Simulation summary

DFT (r2SCAN) gives ordered Mg0.5Zn1.5Ag3 [P21/m, #11] an ω_p of 7.59 eV, a Fermi-surface rms average of v_F of 11.7 ×10⁵ m/s, an interconnect figure of merit ρλ of 10.4 ×10⁻¹⁶ Ω m², a smallest principal plasma frequency of 7.05 eV, an ω_p,max of 8.15 eV and a figure of merit ρλ along the optimal transport axis of 9.19 ×10⁻¹⁶ Ω m². DFT (r2SCAN) gives Sc3Cu2Ag [P4/mmm, #123] an ω_p of 4.89 eV, a Fermi-surface rms average of v_F of 4.99 ×10⁵ m/s, an interconnect figure of merit ρλ of 10.9 ×10⁻¹⁶ Ω m², a smallest principal plasma frequency of 4.75 eV, an ω_p,max of 4.95 eV and a figure of merit ρλ along the optimal transport axis of 10.2 ×10⁻¹⁶ Ω m². DFT (r2SCAN) predicts that BaCa2Mg [P4/mmm, #123] has an ω_p of 2.77 eV, a Fermi-surface rms average of v_F of 3.83 ×10⁵ m/s, an interconnect figure of merit ρλ of 27.8 ×10⁻¹⁶ Ω m², a smallest principal plasma frequency of 1.37 eV, an ω_p,max of 3.26 eV and a figure of merit ρλ along the optimal transport axis of 20.9 ×10⁻¹⁶ Ω m². DFT (r2SCAN) predicts that Co2Ni [C2/m] has an ω_p of 6.55 eV, a Fermi-surface rms average of v_F of 4.55 ×10⁵ m/s, an interconnect figure of merit ρλ of 7.39 ×10⁻¹⁶ Ω m², a smallest principal plasma frequency of 6.10 eV, an ω_p,max of 7.18 eV and a figure of merit ρλ along the optimal transport axis of 6.09 ×10⁻¹⁶ Ω m². DFT (r2SCAN) gives Mg8Ga3Sn2 [Cmmm, #65] an ω_p of 3.07 eV, a Fermi-surface rms average of v_F of 5.75 ×10⁵ m/s, an interconnect figure of merit ρλ of 31.9 ×10⁻¹⁶ Ω m², a smallest principal plasma frequency of 2.48 eV, an ω_p,max of 3.50 eV and a figure of merit ρλ along the optimal transport axis of 25.5 ×10⁻¹⁶ Ω m². DFT (r2SCAN) predicts that Hf5Ru4Al [P4/mmm, #123] has an ω_p of 2.67 eV, a Fermi-surface rms average of v_F of 3.08 ×10⁵ m/s, an interconnect figure of merit ρλ of 23.3 ×10⁻¹⁶ Ω m², a smallest principal plasma frequency of 2.38 eV, an ω_p,max of 2.81 eV and a figure of merit ρλ along the optimal transport axis of 22.6 ×10⁻¹⁶ Ω m². DFT (r2SCAN) gives NbPt9Al2 [P4/mmm, #123] an ω_p of 2.73 eV, a Fermi-surface rms average of v_F of 3.26 ×10⁵ m/s, an interconnect figure of merit ρλ of 23.6 ×10⁻¹⁶ Ω m², a smallest principal plasma frequency of 2.71 eV, an ω_p,max of 2.76 eV and a figure of merit ρλ along the optimal transport axis of 23.3 ×10⁻¹⁶ Ω m². DFT (r2SCAN) predicts that KIrV2O8 [C2/m] has an ω_p of 1.07 eV, a Fermi-surface rms average of v_F of 2.07 ×10⁵ m/s, an interconnect figure of merit ρλ of 92.4 ×10⁻¹⁶ Ω m², a smallest principal plasma frequency of 0.11 eV, an ω_p,max of 1.33 eV and a figure of merit ρλ along the optimal transport axis of 59.2 ×10⁻¹⁶ Ω m².